Calculations on an ordered alloy with As on 1 of 32 Si sites in Si (Fd-3m) (neutral Si31As cell of symmetry I-43m, in shear on (111) along [11-2], other stresses relaxed) with RPBE yield a shear component of the Cauchy stress at an imposed shear strain of 21% of 6.73 GPa, a shear component of the Cauchy stress at an imposed shear strain of 24.5% of 7.23 GPa, a shear component of the Cauchy stress at an imposed shear strain of 28% of 7.50 GPa, a shear component of the Cauchy stress at an imposed shear strain of 31.5% of 7.40 GPa, a shear component of the Cauchy stress at an imposed shear strain of 35% of 7.37 GPa and a shear component of the Cauchy stress at an imposed shear strain of 38.5% of 7.28 GPa. Calculations on Ni (Fm-3m) (in shear on (110) along [1-10], other stresses relaxed) with r²SCAN yield a shear component of the Cauchy stress at an imposed shear strain of 1.4% of 1.02 GPa, a shear component of the Cauchy stress at an imposed shear strain of 3.5% of 2.46 GPa, a shear component of the Cauchy stress at an imposed shear strain of 7% of 4.71 GPa, a shear component of the Cauchy stress at an imposed shear strain of 10.5% of 6.62 GPa, a shear component of the Cauchy stress at an imposed shear strain of 14% of 8.06 GPa and a shear component of the Cauchy stress at an imposed shear strain of 17.5% of 8.90 GPa. Calculations on RuAl (Pm-3m) (in shear on (123) along [11-1], other stresses relaxed) with r²SCAN (remark: run without spin, though a magnetic state lies lower at the highest stress; past the first instability in r2SCAN) yield a shear component of the Cauchy stress at an imposed shear strain of 21% of 19.7 GPa, a shear component of the Cauchy stress at an imposed shear strain of 24.5% of 20.7 GPa, a shear component of the Cauchy stress at an imposed shear strain of 26% of 20.9 GPa, a shear component of the Cauchy stress at an imposed shear strain of 28% of 20.6 GPa and a shear component of the Cauchy stress at an imposed shear strain of 31.5% of 19.6 GPa. Calculations on an ordered alloy with Sc on 1 of 4 Al sites in AlN (P63mc) (wurtzite structure, neutral Al3ScN4 cell of symmetry P3m1, Sc fills whole (0001) planes, in shear on (10-10) along [-12-10], other stresses relaxed) with PBEsol yield a shear component of the Cauchy stress at an imposed shear strain of 19.3% of 11.9 GPa, a shear component of the Cauchy stress at an imposed shear strain of 21% of 11.8 GPa, a shear component of the Cauchy stress at an imposed shear strain of 21.9% of 11.6 GPa, a shear component of the Cauchy stress at an imposed shear strain of 22.8% of 11.3 GPa and a shear component of the Cauchy stress at an imposed shear strain of 24.5% of 10.5 GPa. With r²SCAN, we obtain for GaAs (F-43m) (in shear on (110) along [001], other stresses relaxed) a shear component of the Cauchy stress at an imposed shear strain of 1.4% of 0.85 GPa, a shear component of the Cauchy stress at an imposed shear strain of 3.5% of 2.11 GPa, a shear component of the Cauchy stress at an imposed shear strain of 7% of 4.18 GPa, a shear component of the Cauchy stress at an imposed shear strain of 10.5% of 6.24 GPa, a shear component of the Cauchy stress at an imposed shear strain of 14% of 8.24 GPa and a shear component of the Cauchy stress at an imposed shear strain of 17.5% of 10.0 GPa. Calculations on Ge (Fd-3m) (in shear on (110) along [001], other stresses relaxed) with RPBE yield a shear component of the Cauchy stress at an imposed shear strain of 21% of 8.86 GPa, a shear component of the Cauchy stress at an imposed shear strain of 24.5% of 9.36 GPa, a shear component of the Cauchy stress at an imposed shear strain of 26.3% of 9.43 GPa, a shear component of the Cauchy stress at an imposed shear strain of 28% of 9.38 GPa, a shear component of the Cauchy stress at an imposed shear strain of 29.8% of 9.20 GPa and a shear component of the Cauchy stress at an imposed shear strain of 31.5% of 8.94 GPa. Calculations on Ga2O3 (C2/m) (β-gallia-type structure, axes b < c < a, β = 104°, in shear on (100) along [010], other stresses relaxed) with PBEsol yield a shear component of the Cauchy stress at an imposed shear strain of 1.4% of 1.34 GPa, a shear component of the Cauchy stress at an imposed shear strain of 3.5% of 3.36 GPa, a shear component of the Cauchy stress at an imposed shear strain of 7% of 6.64 GPa, a shear component of the Cauchy stress at an imposed shear strain of 10.5% of 9.77 GPa, a shear component of the Cauchy stress at an imposed shear strain of 12.2% of 11.2 GPa and a shear component of the Cauchy stress at an imposed shear strain of 14% of 12.6 GPa. With r²SCAN, we obtain for Cu (Fm-3m) (in shear on (001) along [110], other stresses relaxed) (remark: past the first instability in r2SCAN) a shear component of the Cauchy stress at an imposed shear strain of 17.5% of 10.0 GPa, a shear component of the Cauchy stress at an imposed shear strain of 21% of 10.3 GPa, a shear component of the Cauchy stress at an imposed shear strain of 24.5% of 10.3 GPa and a shear component of the Cauchy stress at an imposed shear strain of 28% of 9.83 GPa. Calculations on GaN (P63mc) (wurtzite structure, in shear on (10-10) along [-12-10], other stresses relaxed) with r²SCAN yield a shear component of the Cauchy stress at an imposed shear strain of 21% of 19.0 GPa, a shear component of the Cauchy stress at an imposed shear strain of 24.5% of 20.3 GPa, a shear component of the Cauchy stress at an imposed shear strain of 28% of 20.7 GPa and a shear component of the Cauchy stress at an imposed shear strain of 31.5% of 20.2 GPa. Calculations on MoSi2 (I4/mmm) (C11b structure, in shear on (001) along [110], other stresses relaxed) with r²SCAN yield a shear component of the Cauchy stress at an imposed shear strain of 1.4% of 2.98 GPa, a shear component of the Cauchy stress at an imposed shear strain of 3.5% of 7.43 GPa, a shear component of the Cauchy stress at an imposed shear strain of 7% of 14.7 GPa, a shear component of the Cauchy stress at an imposed shear strain of 10.5% of 21.3 GPa, a shear component of the Cauchy stress at an imposed shear strain of 14% of 27.1 GPa and a shear component of the Cauchy stress at an imposed shear strain of 17.5% of 32.1 GPa. With r²SCAN, we obtain for Al (Fm-3m) (in shear on (111) along [1-10], other stresses relaxed) a shear component of the Cauchy stress at an imposed shear strain of 1.4% of 0.57 GPa, a shear component of the Cauchy stress at an imposed shear strain of 3.5% of 1.42 GPa, a shear component of the Cauchy stress at an imposed shear strain of 7% of 2.77 GPa, a shear component of the Cauchy stress at an imposed shear strain of 10.5% of 3.77 GPa and a shear component of the Cauchy stress at an imposed shear strain of 14% of 4.37 GPa. Calculations on Mo (Im-3m) (under a constant hydrostatic pressure of 4 GPa, in shear on (112) along [-1-11], other stresses relaxed, stress and strain counted from the hydrostatic state) with RPBE yield a shear component of the Cauchy stress at an imposed shear strain of 1.4% of 1.85 GPa, a shear component of the Cauchy stress at an imposed shear strain of 3.5% of 4.59 GPa, a shear component of the Cauchy stress at an imposed shear strain of 7% of 8.73 GPa, a shear component of the Cauchy stress at an imposed shear strain of 10.5% of 12.3 GPa, a shear component of the Cauchy stress at an imposed shear strain of 14% of 14.6 GPa and a shear component of the Cauchy stress at an imposed shear strain of 17.5% of 15.5 GPa. Calculations on Fe (Im-3m) (in shear on (110) along [1-10], other stresses relaxed) with r²SCAN (remark: functionals differ widely for this metal) yield a shear component of the Cauchy stress at an imposed shear strain of 21% of 6.19 GPa, a shear component of the Cauchy stress at an imposed shear strain of 24.5% of 6.48 GPa and a shear component of the Cauchy stress at an imposed shear strain of 28% of 6.34 GPa. Calculations on TaN (P-6m2) (WC-type structure, under a constant hydrostatic pressure of 4 GPa, in shear on (0001) along [1-100], other stresses relaxed, stress and strain counted from the hydrostatic state) with RPBE yield a shear component of the Cauchy stress at an imposed shear strain of 15.4% of 26.2 GPa, a shear component of the Cauchy stress at an imposed shear strain of 17.5% of 25.5 GPa and a shear component of the Cauchy stress at an imposed shear strain of 21% of 22.9 GPa. Calculations on SiC (P63mc) (4H polytype, in shear on (11-22) along [-1-123], other stresses relaxed) with RPBE yield a shear component of the Cauchy stress at an imposed shear strain of 21% of 26.8 GPa, a shear component of the Cauchy stress at an imposed shear strain of 24.5% of 29.1 GPa, a shear component of the Cauchy stress at an imposed shear strain of 28% of 30.4 GPa, a shear component of the Cauchy stress at an imposed shear strain of 31.5% of 30.8 GPa and a shear component of the Cauchy stress at an imposed shear strain of 33.2% of 30.7 GPa. Calculations on WSi2 (I4/mmm) (C11b structure, in shear on (013) along [100], other stresses relaxed) with r²SCAN yield a shear component of the Cauchy stress at an imposed shear strain of 1.4% of 3.08 GPa, a shear component of the Cauchy stress at an imposed shear strain of 3.5% of 7.64 GPa, a shear component of the Cauchy stress at an imposed shear strain of 7% of 14.9 GPa, a shear component of the Cauchy stress at an imposed shear strain of 10.5% of 21.3 GPa, a shear component of the Cauchy stress at an imposed shear strain of 14% of 26.4 GPa and a shear component of the Cauchy stress at an imposed shear strain of 17.5% of 29.9 GPa. With PBEsol, we obtain for Rh (Fm-3m) (in shear on (111) along [1-10], other stresses relaxed) a shear component of the Cauchy stress at an imposed shear strain of 15.3% of 15.6 GPa, a shear component of the Cauchy stress at an imposed shear strain of 17.5% of 15.3 GPa and a shear component of the Cauchy stress at an imposed shear strain of 21% of 12.6 GPa. With RPBE, we obtain for SrTiO3 (Pm-3m) (cubic perovskite structure, in shear on (110) along [1-10], other stresses relaxed) (remark: in r2SCAN the structure is unstable, or nearly so, even before it's strained) a shear component of the Cauchy stress at an imposed shear strain of 1.4% of 1.33 GPa, a shear component of the Cauchy stress at an imposed shear strain of 3.5% of 3.32 GPa, a shear component of the Cauchy stress at an imposed shear strain of 7% of 6.50 GPa, a shear component of the Cauchy stress at an imposed shear strain of 10.5% of 9.41 GPa, a shear component of the Cauchy stress at an imposed shear strain of 14% of 11.9 GPa and a shear component of the Cauchy stress at an imposed shear strain of 17.5% of 14.0 GPa. Calculations on La2O3 (P-3m1) (A-type structure, in shear on (10-11) along [-12-10], other stresses relaxed) with PBEsol (remark: the indices depend on the axes' setting, which may be turned 180° about c from the usual one) yield a shear component of the Cauchy stress at an imposed shear strain of 1.4% of 0.32 GPa, a shear component of the Cauchy stress at an imposed shear strain of 3.5% of 0.78 GPa, a shear component of the Cauchy stress at an imposed shear strain of 7% of 1.57 GPa, a shear component of the Cauchy stress at an imposed shear strain of 10.5% of 2.37 GPa, a shear component of the Cauchy stress at an imposed shear strain of 14% of 3.14 GPa and a shear component of the Cauchy stress at an imposed shear strain of 17.5% of 3.77 GPa. With RPBE, we obtain for C (Fd-3m) (in shear on (110) along [1-10], other stresses relaxed) a shear component of the Cauchy stress at an imposed shear strain of 1.4% of 6.40 GPa, a shear component of the Cauchy stress at an imposed shear strain of 3.5% of 16.0 GPa, a shear component of the Cauchy stress at an imposed shear strain of 7% of 31.8 GPa, a shear component of the Cauchy stress at an imposed shear strain of 10.5% of 47.2 GPa, a shear component of the Cauchy stress at an imposed shear strain of 14% of 62.1 GPa and a shear component of the Cauchy stress at an imposed shear strain of 17.5% of 76.4 GPa. With RPBE, we obtain for Al3Sc (Pm-3m) (L12 structure, in shear on (111) along [1-10], other stresses relaxed) a shear component of the Cauchy stress at an imposed shear strain of 1.4% of 1.00 GPa, a shear component of the Cauchy stress at an imposed shear strain of 3.5% of 2.42 GPa, a shear component of the Cauchy stress at an imposed shear strain of 7% of 4.43 GPa, a shear component of the Cauchy stress at an imposed shear strain of 10.5% of 5.59 GPa, a shear component of the Cauchy stress at an imposed shear strain of 14% of 6.22 GPa and a shear component of the Cauchy stress at an imposed shear strain of 17.5% of 6.63 GPa. With PBEsol, we obtain for Ta (Im-3m) (in shear on (110) along [1-10], other stresses relaxed) a shear component of the Cauchy stress at an imposed shear strain of 1.4% of 0.80 GPa, a shear component of the Cauchy stress at an imposed shear strain of 3.5% of 2.03 GPa, a shear component of the Cauchy stress at an imposed shear strain of 7% of 3.89 GPa, a shear component of the Cauchy stress at an imposed shear strain of 10.5% of 4.96 GPa, a shear component of the Cauchy stress at an imposed shear strain of 11.4% of 4.99 GPa and a shear component of the Cauchy stress at an imposed shear strain of 12.2% of 5.09 GPa. Calculations on Nb (Im-3m) (in shear on (110) along [1-11], other stresses relaxed) with r²SCAN (remark: the structure may change to another form before the highest stress) yield a shear component of the Cauchy stress at an imposed shear strain of 17.5% of 6.17 GPa, a shear component of the Cauchy stress at an imposed shear strain of 21% of 6.78 GPa, a shear component of the Cauchy stress at an imposed shear strain of 22.8% of 6.72 GPa and a shear component of the Cauchy stress at an imposed shear strain of 24.5% of 6.26 GPa. With PBEsol, we obtain for LiNbO3 (R3c) (LiNbO3-type structure, in shear on (0001) along [-1100], other stresses relaxed) a shear component of the Cauchy stress at an imposed shear strain of 18.7% of 10.2 GPa, a shear component of the Cauchy stress at an imposed shear strain of 21% of 10.2 GPa and a shear component of the Cauchy stress at an imposed shear strain of 24.5% of 9.96 GPa. Calculations on Ir (Fm-3m) (in shear on (111) along [11-2], other stresses relaxed) with RPBE (remark: past the first instability in r2SCAN) yield a shear component of the Cauchy stress at an imposed shear strain of 12.2% of 17.2 GPa, a shear component of the Cauchy stress at an imposed shear strain of 14% of 17.8 GPa, a shear component of the Cauchy stress at an imposed shear strain of 15% of 17.8 GPa and a shear component of the Cauchy stress at an imposed shear strain of 17.5% of 17.3 GPa. Calculations on NiSi (Pnma) (MnP-type structure, axes b < a < c, in shear on (100) along [010], other stresses relaxed) with r²SCAN (remark: not well converged with the k-mesh, so an early peak may not be real) yield a shear component of the Cauchy stress at an imposed shear strain of 1.4% of 1.96 GPa, a shear component of the Cauchy stress at an imposed shear strain of 3.5% of 4.85 GPa, a shear component of the Cauchy stress at an imposed shear strain of 7% of 9.38 GPa, a shear component of the Cauchy stress at an imposed shear strain of 10.5% of 13.2 GPa, a shear component of the Cauchy stress at an imposed shear strain of 10.9% of 13.6 GPa and a shear component of the Cauchy stress at an imposed shear strain of 11.4% of 13.2 GPa. With PBEsol, we obtain for TiN (Fm-3m) (under a constant hydrostatic pressure of 4 GPa, in shear on (110) along [1-10], other stresses relaxed, stress and strain counted from the hydrostatic state) (remark: past the first instability in r2SCAN) a shear component of the Cauchy stress at an imposed shear strain of 14% of 31.5 GPa, a shear component of the Cauchy stress at an imposed shear strain of 17.5% of 34.3 GPa, a shear component of the Cauchy stress at an imposed shear strain of 21% of 34.9 GPa, a shear component of the Cauchy stress at an imposed shear strain of 24.5% of 34.2 GPa and a shear component of the Cauchy stress at an imposed shear strain of 28% of 32.7 GPa. Calculations on AlAs (F-43m) (in shear on (111) along [1-10], other stresses relaxed) with PBEsol yield a shear component of the Cauchy stress at an imposed shear strain of 1.4% of 0.45 GPa, a shear component of the Cauchy stress at an imposed shear strain of 3.5% of 1.11 GPa, a shear component of the Cauchy stress at an imposed shear strain of 7% of 2.16 GPa, a shear component of the Cauchy stress at an imposed shear strain of 10.5% of 3.11 GPa, a shear component of the Cauchy stress at an imposed shear strain of 14% of 3.93 GPa and a shear component of the Cauchy stress at an imposed shear strain of 17.5% of 4.60 GPa. Calculations on LiTaO3 (R3c) (LiNbO3-type structure, in shear on (11-20) along [1-100], other stresses relaxed) with RPBE yield a shear component of the Cauchy stress at an imposed shear strain of 1.4% of 1.07 GPa, a shear component of the Cauchy stress at an imposed shear strain of 3.5% of 2.62 GPa, a shear component of the Cauchy stress at an imposed shear strain of 7% of 4.89 GPa, a shear component of the Cauchy stress at an imposed shear strain of 10.5% of 6.47 GPa, a shear component of the Cauchy stress at an imposed shear strain of 12.2% of 6.84 GPa and a shear component of the Cauchy stress at an imposed shear strain of 13% of 6.87 GPa. With PBEsol, we obtain for CeO2 (Fm-3m) (fluorite-type structure, in shear on (001) along [110], other stresses relaxed) a shear component of the Cauchy stress at an imposed shear strain of 21% of 10.1 GPa. With r²SCAN, we obtain for InP (F-43m) (in shear on (111) along [11-2], other stresses relaxed) a shear component of the Cauchy stress at an imposed shear strain of 21% of 3.74 GPa, a shear component of the Cauchy stress at an imposed shear strain of 24.5% of 4.06 GPa, a shear component of the Cauchy stress at an imposed shear strain of 28% of 4.32 GPa, a shear component of the Cauchy stress at an imposed shear strain of 31.5% of 4.55 GPa, a shear component of the Cauchy stress at an imposed shear strain of 35% of 4.71 GPa and a shear component of the Cauchy stress at an imposed shear strain of 38.5% of 4.73 GPa. With RPBE, we obtain for Si3N4 (P63/m) (β-Si3N4-type structure, in shear on (0001) along [-12-10], other stresses relaxed) a shear component of the Cauchy stress at an imposed shear strain of 1.4% of 1.41 GPa, a shear component of the Cauchy stress at an imposed shear strain of 3.5% of 3.51 GPa, a shear component of the Cauchy stress at an imposed shear strain of 7% of 6.97 GPa, a shear component of the Cauchy stress at an imposed shear strain of 10.5% of 10.4 GPa, a shear component of the Cauchy stress at an imposed shear strain of 14% of 13.6 GPa and a shear component of the Cauchy stress at an imposed shear strain of 17.5% of 16.8 GPa.